When SrMo3O6(PO4)2 [P21/m] is calculated with r²SCAN+U shifted to the HSE06 gap, the calculated onset above band gap is 0.34 eV, the onset of direct absorption at 10 per μm is 3.51 eV, the direct absorption at 589 nm is 0.00 per μm and the efficiency of an ideal solar cell 0.5 μm thick by direct absorption is 8.0 %.